{"formula": "rhombohedral BaNi2Ge", "sg": "R-3m, #166", "case": "silver on the nickel site, 1 of 16 replaced", "xc": "r²SCAN", "density of electronic states g(E) within roughly 0.4 eV on either side of the Fermi level [states/eV per atom]": 0.642}
{"formula": "La6OsI10", "sg": "P-1", "case": "neutral La vacancy (site 2 of 3), 34-atom cell, from the pure elements", "xc": "PET-OMat-S+D3(BJ) (machine-learned potential)", "E_form [eV]": 2.25}
{"formula": "tetragonal Ni6GeTe2", "sg": "I4mm, #107", "xc": "SevenNet-l3i5 (machine-learned potential)", "remark": "without LO-TO splitting", "highest Γ-point phonon frequency [cm⁻¹]": 265}
{"formula": "tetragonal TiAgCuAl9", "sg": "P4mm, #99", "xc": "LDA", "density of electronic states g(E) within roughly 0.4 eV on either side of the Fermi level [states/eV per atom]": 0.424}
{"formula": "trigonal NbFe3Ga2", "sg": "P-3m1, #164", "xc": "r²SCAN", "density of electronic states g(E) within roughly 0.4 eV on either side of the Fermi level [states/eV per atom]": 0.735, "spin polarization around the Fermi energy [%]": -45.22, "maximum local spin moment [μB]": 2.639}
{"formula": "orthorhombic InGa2Sb3", "sg": "Cmc21, #36", "case": "(1 1 0) slab, thickness t = 8.6 Å", "xc": "HSE06", "surface energy [J m-2]": 0.41}
{"formula": "AlB2-type NbB2", "sg": "P6/mmm", "xc": "r²SCAN", "density of electronic states g(E) within roughly 0.4 eV on either side of the Fermi level [states/eV per atom]": 0.335}
{"formula": "triclinic Hf2TaS5Te", "sg": "P1, #1", "case": "nitrogen on the sulfur site (site 2 of 5), 1 of 20 replaced", "xc": "vdW-DF-C09", "remark": "doubtful: the cells may differ in a second way, such as a distortion that only some of them made, so their differences needn't come from the stated change", "density of electronic states g(E) within roughly 0.4 eV on either side of the Fermi level [states/eV per atom]": 0.230}
{"formula": "GaAl3P3As", "case": "(11-20)-cut slab, thickness ≈ 10 Å, indices referred to the ordered cell, Sb substituted for the outermost As", "xc": "HISS+SOC", "calculated lowest direct bandgap [eV]": 2.564}
{"formula": "orthorhombic LaInOSe2", "sg": "Aem2, #39", "xc": "PBEsol", "calculated lowest direct bandgap [eV]": 0.854}
{"formula": "MgCdZn2O4", "sg": "I-42m", "case": "neutral Mg-on-Zn antisite, 32-atom cell, from the pure elements", "xc": "BEEF-vdW", "E_form [eV]": -2.50}
{"formula": "tetragonal BiAlO3", "sg": "P4mm, #99", "case": "germanium on the bismuth site, 1 of 8 replaced", "xc": "PBEsol", "remark": "doubtful: the cell isn't fully relaxed", "energy of substitution [eV]": 1.37}
{"formula": "orthorhombic CaPdAuAl2", "sg": "Fmm2, #42", "xc": "PET-MAD-S 1.6 (machine-learned potential)", "arithmetic mean of the Voigt and Reuss shear moduli [GPa]": 26.77, "VRH Young's modulus [GPa]": 72.69, "Poisson's ratio (Voigt–Reuss–Hill average)": 0.357, "polycrystalline longitudinal elastic wave velocity vl [km s⁻¹]": 4.238, "speed of sound (shear waves, polycrystal) [km s⁻¹]": 1.997, "θD from elastic constants [K]": 247.9}
{"formula": "Ba2YB2O6Cl", "sg": "P21/m", "case": "neutral Ba vacancy (11-fold site), 48-atom cell, from the pure elements", "xc": "HSE06", "remark": "doubtful: it includes the strain energy of another functional's geometry", "E_form [eV]": 9.60}
{"formula": "PdAuAgIn", "sg": "I-4m2", "case": "(100) surface, 6.2 Å film", "xc": "r2SCAN+SOC", "electron work function [eV]": 4.44}
{"formula": "Mg2LaAu4Zn", "sg": "R-3m", "case": "(10-10) surface, 5.2 Å film", "xc": "PBEsol", "surface energy [J m-2]": 1.01}
{"formula": "PdBiAs", "sg": "P213", "case": "(001) surface, 12.7 Å film", "xc": "r²SCAN", "density of electronic states g(E) within roughly 0.2 eV on either side of the Fermi level [states/eV per atom]": 0.356}
{"formula": "MgC2", "sg": "P42/mnm", "case": "Ba substituting for Mg, 1 in 8", "xc": "LDA", "remark": "doubtful: it includes the strain energy of another functional's geometry", "energy of substitution [eV]": 0.83}
{"formula": "Cr4AgZnS8", "sg": "I-4m2", "case": "neutral Cr-on-S antisite (next to 3 Cr and 1 Zn), 28-atom cell, from the pure elements", "xc": "MACE-MPA-0 (machine-learned potential)", "E_form [eV]": 3.70}
{"formula": "monoclinic Ag2Te2Se", "sg": "C2/m, #12", "case": "(1 0 0) slab, thickness t = 13.8 Å", "xc": "HISS", "density of electronic states g(E) within roughly 0.2 eV on either side of the Fermi level [states/eV per atom]": 0.303}
{"formula": "Ta2Si", "sg": "I4/mcm", "case": "Au substituting for Si, 1 in 8", "xc": "PBEsol", "energy of substitution [eV]": 2.00}
{"formula": "trigonal KBaVF6", "sg": "P3m1, #156", "case": "neutral copper interstitial, cell size N_atoms = 27", "xc": "HSE06", "calculated highest occupied to lowest unoccupied eigenvalue gap [eV]": 0.783, "total spin moment per cell [μB]": 7, "maximum local spin moment [μB]": 2.035}
{"formula": "monoclinic Cu2ZnSnSe3Te", "sg": "Cm, #8", "case": "phosphorus on the tellurium site, 1 of 4 replaced", "xc": "HSE06", "energy of substitution [eV]": 1.12}
{"formula": "monoclinic ordered Si0.5Ge0.4Sn0.1", "sg": "C2, #5", "case": "neutral tin-site vacancy, cell size N_atoms = 40", "xc": "optB88-vdW", "calculated largest eigenvalue gap in the neighborhood of the Fermi level [eV]": 0.241, "calculated highest occupied to lowest unoccupied eigenvalue gap [eV]": 0.000}
{"formula": "rhombohedral RbHS", "sg": "R3m, #160", "case": "(11-20) slab, thickness t = 7.7 Å", "xc": "PET-OMat-S (machine-learned potential)", "surface energy [J m-2]": 0.16}
{"formula": "monoclinic Ge8Si5C3", "sg": "Cm, #8", "case": "neutral silicon-site vacancy (site 5 of 5), cell size N_atoms = 48", "xc": "GAM", "density of electronic states g(E) within roughly 0.4 eV on either side of the Fermi level [states/eV per atom]": 0.197}
{"formula": "rhombohedral Ru2CoNi2Al3", "sg": "R3m, #160", "case": "neutral antisite nickel on the cobalt sublattice, cell size N_atoms = 32", "xc": "r2SCAN+rVV10", "density of electronic states g(E) within roughly 0.4 eV on either side of the Fermi level [states/eV per atom]": 0.524, "spin polarization around the Fermi energy [%]": -37.93, "total spin moment per cell [μB]": 10.7, "maximum local spin moment [μB]": 2.196}
{"formula": "tetragonal WPd8", "sg": "I4/mmm, #139", "case": "(1 0 0) slab, thickness t = 8.2 Å", "xc": "r²SCAN", "average nearest-neighbor distance [Å]": 2.670, "film thickness t from the outermost nuclear positions [Å]": 6.820, "shortest interatomic distance [Å]": 2.637}
{"formula": "trigonal Ti5V7", "sg": "P-3m1, #164", "xc": "PBEsol", "bulk modulus [GPa]": 151}
{"formula": "Sn4BiTe5", "sg": "R-3m", "case": "neutral Bi-on-Te antisite (site 3 of 3), 30-atom cell", "xc": "r²SCAN", "density of electronic states g(E) within roughly 0.4 eV on either side of the Fermi level [states/eV per atom]": 0.391}
{"formula": "Sr2CuO3", "sg": "Immm", "case": "C substituting for O (next to 2 Cu), 6.67% C", "xc": "r²SCAN", "unit-cell edge length a [Å]": 3.565, "lattice parameter b [Å]": 3.874, "lattice parameter c [Å]": 12.73, "average of the 2 shortest interatomic distances from the doping site [Å]": 1.848, "change in average atomic volume [%]": 1.264}
{"formula": "monoclinic CaLaO4", "sg": "Cm, #8", "case": "(0 1 0) slab, thickness t = 6.0 Å", "xc": "PBEsol", "average nearest-neighbor distance [Å]": 1.933, "film thickness t from the outermost nuclear positions [Å]": 4.167, "shortest interatomic distance [Å]": 1.349}